Calculated properties

We ran r2SCAN+rVV10 on VSiSe3 (space group R-3) and found that its crystallographic density Dx is 4.74 g/cm^3, its formation energy with respect to competing phases is 27 meV per atom and its cohesive energy per atom is 4.29 eV atom⁻¹.
We ran r2SCAN on Sr2Sc2O5 (space group Pnma) and found that its volume per atom is 13 Å^3/atom.
We ran r2SCAN on MgTi2Au (space group F-43m) and found that its crystallographic density Dx is 7.59 g/cm^3, its formation energy with respect to competing phases is 135 meV per atom, its cohesive energy per atom is 3.89 eV atom⁻¹ and its DOS(EF) is 0.28 per eV per atom.
When Ca5VP4 (space group Pmc2_1) is calculated with r2SCAN, the crystallographic density Dx is 2.61 g/cm^3, the formation energy with respect to competing phases is 148 meV per atom and the cohesive energy per atom is 3.98 eV atom⁻¹.